Simulation summary

crystal  case  method  remark  DW energy [mJ/m²]  wall-migration barrier for the entire wall advancing one step, each O staying in its own cation tetrahedron [mJ/m²]  ΔP across the wall (O staying in its cation tetrahedron) [μC/cm²]  expansion normal to the domain wall [pm]
180° wall with an (100) wall plane in the polar o-phase (Pca2_1) of HfO2  under -2% biaxial strain in the plane perpendicular to the polar axis, tetragonal pattern retained, polar layers displaced by ½ unit cell  r2SCAN+rVV10  not checked against measurements  604.1  8.1  120.4  8